Calculated properties

WOs₂Al (No. 225), Si dopant on an Al site, 1 in every 8 substituted by PBE -> near-Fermi-level density of states (DOS, window half-width ≈ 0.4 eV) 0.588 states/eV per atom
Re₂RuPtSi₂ (No. 31), neutral Pt vacancy defect, 24-atom host supercell by PBEsol -> near-Fermi-level density of states (DOS, window half-width ≈ 0.4 eV) 0.613 states/eV per atom
Ge₁₁C (No. 156), neutral Ge vacancy defect (site 11 of 11), 36-atom host supercell by r²SCAN -> near-Fermi-level density of states (DOS, window half-width ≈ 0.4 eV) 0.203 states/eV per atom
D023 HfAl₃ (No. 139) by r²SCAN -> near-Fermi-level density of states (DOS, window half-width ≈ 0.4 eV) 0.258 states/eV per atom
NbW2MoS8 (Pmm2), As substituting for S (next to 2 Mo and 1 W), 1 in 32 by r²SCAN (remark: doubtful) -> near-Fermi-level density of states (DOS, window half-width ≈ 0.4 eV) 0.280 states/eV per atom
rock-salt SnSb (No. 225) by TPSS -> near-Fermi-level density of states (DOS, window half-width ≈ 0.4 eV) 0.482 states/eV per atom
W2MoSi6 (Fmmm), neutral C interstitial, 27-atom cell by PBEsol -> near-Fermi-level density of states (DOS, window half-width ≈ 0.4 eV) 0.178 states/eV per atom
VTa₃Si₄ (No. 25) by r²SCAN -> near-Fermi-level density of states (DOS, window half-width ≈ 0.4 eV) 0.387 states/eV per atom